Simulation summary

Crystal & Symmetry & System & Functional & Remark & Result \\
\hline
L12 TaIr3 & - & substitutional indium impurity at the iridium site, 1 out of 24 & r²SCAN & - & energy of substitution 1.87 eV \\
LaNi9In2 & P4/mbm & (100) surface, 4.1 Å film & r²SCAN+rVV10 & - & surface energy 2.05 J/m² \\
SrAgBi & Pnma & - & AM05 & doubtful: it includes the strain energy of another functional's geometry & formation energy from the elements -0.64 eV/atom \\
CoSe (cobalt selenide) & P-3m1 & - & r²SCAN+rVV10 & - & average DOS within approximately ±0.4 eV of the Fermi level 0.932 states/eV per atom \\
Co8N (cobalt nitride) & Fm-3m & (111) surface, 12.3 Å thick layer & GGA-PBEsol & - & average DOS within approximately ±0.2 eV of the Fermi level 1.034 states/eV per atom; spin polarisation of the electronic states near the Fermi level -48.59 %; maximum spin magnetic moment on a single atom 1.976 μ_B \\
Ge4Si & I41/amd & neutral Ge-on-Si antisite, 50-atom cell, Si-rich & HSE & doubtful: it includes the strain energy of another functional's geometry & formation enthalpy -0.05 eV \\
CuGeO3 & C2/m & 2D slab, layer number N = 1 & HSE06+D3 & not the ground state & electron affinity χ 4.63 eV \\
(010) intermetallic CsRbPb2Bi2 surface & Imm2 & 10.5 Å thick layer & GGA-PBEsol & - & VBM depth below vacuum 3.45 eV \\